Formula  Symmetry  Case  Method  Remark  Defect formation energy [eV]
zinc-blende AlAs  F-43m  neutral Al-on-As antisite defect, 32-atom supercell, Al-rich conditions  SevenNet-0 (machine-learned potential)  -  1.29
triclinic ordered Cd0.5Hg0.5Te  P1  neutral vacant Hg site (2-fold site), 24-atom cell, μ_i = μ_i(pure element)  PET-MAD-S 1.6 (machine-learned potential)  -  1.11
monoclinic ordered Si0.125Ge0.875  Cm  neutral Ge-on-Si antisite defect, 32-atom supercell, Si-rich conditions  DFT-PBE  -  -0.10
orthorhombic Nb1 O5 Ta1  Pmm2  neutral Nb-on-Ta antisite defect, 28-atom cell, μ_i = μ_i(pure element)  DFT-PBE  -  0.52
Ga2AlPSb2  P3m1  neutral Al vacancy, 24-atom cell, from the pure elements  DFT-r2SCAN  -  2.40
trigonal Ge3 Si1 Sn2  P3m1  neutral Ge-on-Si antisite defect, 24-atom cell, μ_i = μ_i(pure element)  DFT (LDA)  -  -0.15
orthorhombic Mo1 Si8 Ti3  C222  neutral vacant Ti site (site 2 of 2), 36-atom cell, μ_i = μ_i(pure element)  DFT-PBEsol  -  3.92
monoclinic Pd1 Pt1 S2 Se2  P2_1  neutral vacant Se site (site 1 of 2), 24-atom cell, μ_i = μ_i(pure element)  MACE-MPA-0 (machine-learned potential)  doubtful: it includes the strain energy of another functional's geometry  1.93
triclinic ordered Sn0.25Si0.25Ge0.5  P1  neutral Sn-on-Ge antisite defect (site 2 of 4), 32-atom cell, μ_i = μ_i(pure element)  revTPSS  doubtful: it includes the strain energy of another functional's geometry  0.21
trigonal Cd1 S3 Te3 Zn5  P3m1  neutral vacant Zn site (site 5 of 5), 36-atom cell, μ_i = μ_i(pure element)  MACE-MPA-0 (machine-learned potential)  -  2.11
trigonal Al1 Ir1  P3m1  neutral vacant Al site (site 3 of 4), 32-atom supercell at -3% equibiaxial strain parallel to (0001), Ir-rich growth conditions  DFT-r2SCAN  -  0.60
SnSiO4  Cmmm  neutral Sn-on-Si antisite, under +1.5% of biaxial strain in the (010) plane ({110} on the underlying tetragonal axes), 24-atom cell, from the pure elements  DFT (LDA)  doubtful: it includes the strain energy of another functional's geometry  3.06
monoclinic Mo1 S1 Se1  Cm  neutral vacant S site (site 1 of 3), 27-atom cell, μ_i = μ_i(pure element)  PBE+D3(BJ)  -  3.23
monoclinic ordered ZnS0.6Te0.4  C2  neutral vacant Zn site (site 3 of 3), 40-atom cell, μ_i = μ_i(pure element)  DFT-PBEsol  -  2.50
triclinic Ag1 Al3  P-1  neutral Ag self-interstitial, 32-atom supercell, Ag-rich conditions  DFT-PBE  -  1.98
rhombohedral ordered W0.5Mo0.5S2  R3m  neutral S-on-W antisite defect, 24-atom cell, μ_i = μ_i(pure element)  PBE+D3(BJ)  -  6.29